First-principles data

| Formula | Case | Theory | Remark | Common logarithm of the reaction probability per surface collision from the gas phase at 300 °C, layer blocking not included |
|---|---|---|---|---|
| the reaction MoCl4* → MoCl3* + Cl* on Mo(110) precovered with 6.2 O per nm² | 1.12 nm² cell | harmonic transition-state theory on rev-vdW-DF2 | this method missed its lab check on clean surfaces' barriers; the layer rearranges into a higher form than its reference, and a lower one may exist; may be too fast, as any rise to the separated fragments isn't counted | 0.0 |